* Fr2AmF7 [C2/c]: DFT-r2SCAN μ_0M 0.25 T
* CuRh3O6 [R3]: DFT-r2SCAN μ_0M 0.23 T, degree of spin polarisation at the Fermi energy -98 %
* Y11Mn12C18 [I-43m]: DFT-r2SCAN μ_0M 0.067 T, degree of spin polarisation at the Fermi energy -78 %
* KGdTe2O8 [Cmcm]: DFT-r2SCAN μ_0M 0.51 T
* KInPuCl5 [P-1]: r2SCAN+rVV10 μ_0M 0.23 T
* LiTlNpI6 [P-31c]: r2SCAN+U μ_0M 0.089 T
* RbIn2MoF8 [C2/m]: r2SCAN+U μ_0M 0.17 T
* MoNi4Rh [F-43m]: DFT-r2SCAN μ_0M 0.28 T, degree of spin polarisation at the Fermi energy -23 %
* Ag2PbNpCl8 [P-1]: r2SCAN+U μ_0M 0.10 T
* MnCoNiSi [F-43m]: DFT-r2SCAN μ_0M 1.50 T, degree of spin polarisation at the Fermi energy -7 %
* Cd2AuPuO6 [C2/m]: r2SCAN+U μ_0M 0.24 T
* In3NpCl7 [Cm]: r2SCAN+U μ_0M 0.10 T
* YSc5 [P-62m]: DFT-r2SCAN μ_0M 0.30 T, degree of spin polarisation at the Fermi energy -23 %
* Pu3Cl3F5 [P-62m]: r2SCAN+U μ_0M 0.72 T, degree of spin polarisation at the Fermi energy 100 %
* Li3AgPu2S6 [C2/m]: DFT-r2SCAN μ_0M 0.39 T
* NbMn2Al5 [I4/mmm]: DFT-r2SCAN μ_0M 0.48 T, degree of spin polarisation at the Fermi energy -35 %
* Rb2AcNpSe4 [P2/m]: r2SCAN+rVV10 μ_0M 0.17 T
* NiRh4Cu [P4/mmm]: DFT-r2SCAN μ_0M 0.41 T, degree of spin polarisation at the Fermi energy 9 %
* La2Sc4Sn3O2 [I4/mmm]: DFT-r2SCAN μ_0M 0.072 T, degree of spin polarisation at the Fermi energy 7 %
* VFe2Ru [F-43m]: DFT-r2SCAN μ_0M 1.12 T, degree of spin polarisation at the Fermi energy -34 %
* Ag3Pb4F12 [Im-3]: DFT-r2SCAN μ_0M 0.032 T, degree of spin polarisation at the Fermi energy -100 %
* CsCa(CO3)2 [C2/c]: DFT-r2SCAN μ_0M 0.074 T, degree of spin polarisation at the Fermi energy -100 %
* Ti4FeCo [Cmmm]: DFT-r2SCAN μ_0M 0.17 T, degree of spin polarisation at the Fermi energy -17 %
* TaVMoIr [F-43m]: DFT-r2SCAN μ_0M 0.14 T, degree of spin polarisation at the Fermi energy 65 %
* Na4Mn3TiSe8 [R-3m]: DFT-r2SCAN μ_0M 0.44 T, degree of spin polarisation at the Fermi energy 100 %
* LuCrO4 [I4122]: r2SCAN+U μ_0M 0.15 T
* Ni7Ir2Cu2 [P-1]: DFT-r2SCAN μ_0M 0.60 T, degree of spin polarisation at the Fermi energy -54 %
* Co2CrGe [Fm-3m]: DFT-r2SCAN μ_0M 1.01 T, degree of spin polarisation at the Fermi energy 98 %
* Tl4CeY3Se8 [R-3m]: r2SCAN+rVV10 μ_0M 0.025 T
* ZnNiCoO(PO4)2 [Pnma]: r2SCAN+U μ_0M 0.074 T
* GaVO3 [P63/mmc]: r2SCAN+U μ_0M 0.45 T
* Sc3Ga3Si [Imm2]: DFT-r2SCAN μ_0M 0.047 T, degree of spin polarisation at the Fermi energy 2 %